At the DD-RSH-CAM level, Co on Ga's site in wurtzite GaN (P63mc) (remark: less sure for a partly filled d or f shell; this method missed its lab check) shows an E(0/−) - E_VBM of 1.74 eV and an E_CBM - E(0/−) of 1.89 eV.